First-principles data

Formula; Case; Method; Remark; IE of occupied level 1, numbered from the top with degenerate levels merged [eV]; IE of occupied level 2, numbered from the top with degenerate levels merged [eV]; IE of occupied level 3, numbered from the top with degenerate levels merged [eV]; IE of occupied level 4, numbered from the top with degenerate levels merged [eV]; IE of occupied level 5, numbered from the top with degenerate levels merged [eV]; IE of occupied level 6, numbered from the top with degenerate levels merged [eV]
gaseous Cu(acac)(C2H4); name: (acetylacetonato)(ethylene)copper; G0W0@ωB97X-D3(BJ)//ωB97X-D3(BJ); not checked against measurements; 8.2; 8.3; 9.2; 9.7; 9.9; 10.5